Simulation summary

DFT-r2SCAN run on Na2PbS2 (P-3) finished: ρ = 4.26 g cm⁻³, energy above the convex hull of competing phases = 15 meV/atom, cohesive energy of the solid = 3.19 eV per atom
r2SCAN+rVV10 run on CdSnAs2 (P2/m) finished: ρ = 5.73 g cm⁻³, cohesive energy of the solid = 2.84 eV per atom [experiment: CdSnAs2 (chalcopyrite, I-42d): density 5.72 g/cm³]
DFT-r2SCAN run on monoclinic CaHfNa2Te4 (#10) finished: ρ = 5.26 g cm⁻³, energy above the convex hull of competing phases = 29 meV/atom, cohesive energy of the solid = 3.74 eV per atom
DFT-r2SCAN run on Sr2Ce4HfN8 (I4/mmm) finished: ρ = 6.84 g cm⁻³, energy above the convex hull of competing phases = 229 meV/atom, cohesive energy of the solid = 5.59 eV per atom
DFT-r2SCAN run on K2(NO2)(NO3) (Pmc21) finished: ρ = 2.02 g cm⁻³, energy above the convex hull of competing phases = 16 meV/atom, cohesive energy of the solid = 3.85 eV per atom
r2SCAN+rVV10 run on triclinic Ge3Pt4Te5 (#1), spin polarisation off finished: ρ = 10.49 g cm⁻³, cohesive energy of the solid = 4.51 eV per atom, DOS at the Fermi level = 0.394 per eV per atom
r2SCAN+rVV10 run on tetragonal Bi2O4Pb (#139) finished: ρ = 9.19 g cm⁻³, cohesive energy of the solid = 3.94 eV per atom
r2SCAN+rVV10 run on GdFeSc30Te16Se32 (Pmm2) finished: ρ = 4.78 g cm⁻³, energy above the convex hull of competing phases = 51 meV/atom, cohesive energy of the solid = 4.99 eV per atom
rev-vdW-DF2 run on rhombohedral barium hexafluorostannate (#148) finished: ρ = 5.20 g cm⁻³, energy above the convex hull of competing phases = -101 meV/atom
DFT-r2SCAN run on hexagonal B16Mg7Tm (#191) finished: ρ = 3.60 g cm⁻³, energy above the convex hull of competing phases = 21 meV/atom, DOS at the Fermi level = 0.20 per eV per atom
optB88-vdW run on 3R-TaS2 (R3m) finished: ρ = 6.84 g cm⁻³, energy above the convex hull of competing phases = -11 meV/atom, DOS at the Fermi level = 0.83 per eV per atom [experiment: TaS2 (phase not stated): density 6.86 g/cm³]
DFT-r2SCAN run on hexagonal GeLi8O6 (#185) finished: ρ = 2.69 g cm⁻³, energy above the convex hull of competing phases = 4 meV/atom, cohesive energy of the solid = 4.31 eV per atom
DFT-r2SCAN run on orthorhombic AgRbS2SeZr (#63) finished: ρ = 4.65 g cm⁻³, energy above the convex hull of competing phases = 67 meV/atom, cohesive energy of the solid = 4.26 eV per atom
r2SCAN+rVV10 run on tetragonal Cs3I5Mg (#140) finished: ρ = 4.19 g cm⁻³, energy above the convex hull of competing phases = 1 meV/atom, cohesive energy of the solid = 2.89 eV per atom
DFT-r2SCAN run on trigonal GaGe2Ni2 (#164) finished: ρ = 7.83 g cm⁻³, energy above the convex hull of competing phases = 148 meV/atom, cohesive energy of the solid = 4.10 eV per atom, DOS at the Fermi level = 0.57 per eV per atom
DFT-r2SCAN run on rhombohedral Ba5H18K2Mg3 (#166) finished: ρ = 3.27 g cm⁻³, energy above the convex hull of competing phases = 52 meV/atom, cohesive energy of the solid = 2.58 eV per atom